At the DFT (r2SCAN) level, Sr3Cu2Ga4 (C2/m) shows a mean Bader charge (Sr) of 1.33 e, a mean Bader charge (Cu) of -0.68 e and a mean Bader charge (Ga) of -0.66 e.
At the r²SCAN+rVV10 level, KHg(CN)2Cl·H2O (Pnma) shows a mean Bader charge (Cl) of -0.69 e.